Computed values

hybrid DFT (HSE06) predicts that C on O's site next to Y on Zr's site in monoclinic ZrO2 [P21/c] (charge +2, spin 1/2, on the O site with 3 Zr at a mean 2.09 Å, about C1 symmetry, nucleus: Zr with 6 O at 2.07 to 2.24 Å and 1 C at 2.31 Å, 2.31 Å from the atom with the most spin) (remark: the isotropic part is numerically unsure by about 3 MHz; the isotropic part lacks core polarization) has an isotropic component of the ⁹¹Zr hyperfine tensor of -13.9 MHz.
r2SCAN on HSE06 geometries predicts that gallium at the hafnium position paired with tantalum at the hafnium position (Ga_Hf–Ta_Hf) in HfZrO4 [No. 7] (polar orthorhombic phase, Hf and Zr in alternate (001) planes, charge +1, spin 1/2, about C1 symmetry, nucleus: Zr with 7 O at 2.01 to 2.35 Å, 2.35 Å from the atom with the most spin) (remark: a lower, rearranged state exists; the isotropic part is numerically unsure by about 3 MHz; the isotropic part lacks core polarization; in a test radical the isotropic part was over 25% off the all-electron value) has an isotropic component of the ⁹¹Zr hyperfine tensor of 4.26 MHz.